First-principles data

According to PBEsol, GaBSb$_2$ (space group R3m) has a lattice constant a of 3.994 Å and a lattice constant c of 19.97 Å.